The (10-12) surface plane of Sr3Se2S in #164 (terminated by Sr3Se2S over Sr3Se2S) was studied in r2SCAN+rVV10, where its vertical relaxation of surface strontium (negative towards the centre of the slab) equals -0.06 Å, its vertical relaxation of surface selenium (negative towards the centre of the slab) equals 0.05 Å and its vertical relaxation of surface sulfur (negative towards the centre of the slab) equals -0.06 Å.
Within r2SCAN with HSE06 band edges, a Zr_Sc center in GaScSr2S5 in #36 (remark: further charges may be stable) is found to have an E(+/0) - E_VBM of 2.27 eV and an E_CBM - E(+/0) of 0.66 eV.
A randomly mixed alloy of ZrSe1.125S1.875 in #11 was studied in r2SCAN+rVV10, where its ΔE_mix equals 9.7 meV atom⁻¹, its alloy interaction parameter equals 0.055 eV per shared site, its mass per unit volume equals 4.49 g/cc and its relative volume deviation from Vegard's law equals 0.6 %.
Within r²SCAN, a neutral V_Co center in Co2Fe7 in #164 (Co-rich limit) (remark: ends as Fe on Co's site beside a vacancy of Fe) is found to have a defect formation energy without geometry optimisation of 3.12 eV and a change in total magnetization of -0.5 μB.
Within r2SCAN+U, β-Co2As2O7 is found to have a calculated bandgap of 2.9 eV.
Within r²SCAN, the (10-10) surface of MoN2 in P63/mmc (ending in Mo over 4 N, from the bulk band edges) is found to have an E_vac − E_VBM of 4.3 eV.
C5H4MnN2O5 in #4 was studied in r2SCAN+rVV10, where its bulk interlayer spacing equals 6.23 Å and its shortest interlayer contact distance d_min equals 1.66 Å.
Within r²SCAN, the (001) surface plane of Fe2YSi2 in #139 (terminated by a half-occupied layer of Y over Si) is found to have a surface energy per unit area of 2.1 J/m^2.
A V_H center in KNa2O2H in #107 was studied in r2SCAN with HSE06 band edges (remark: further charges may be stable), where its E(0/-) - E_VBM equals 1.76 eV and its E_CBM - E(0/-) equals 2.09 eV.
A Hg_Ge center in HgAg2GeS4 in #121 was studied in r2SCAN with HSE06 band edges, where its N_unpaired (q = +1) equals 1, its N_unpaired (q = 0) equals 0.00 and its N_unpaired (q = -2) equals 0.00.
Within r2SCAN+rVV10, Co3PdTe8 in C2/m is found to have a layer thickness between outermost atomic planes of 2.96 Å, a layer strain upon isolation from the bulk of -4.7 %, a bulk interlayer spacing of 5.45 Å and a shortest interlayer contact distance d_min of 3.40 Å.
Within r2SCAN+U, the (011) surface plane of Ce2NCl3 in #72 (terminated by Ce over Cl) is found to have a surface energy per unit area of 0.5 J/m^2.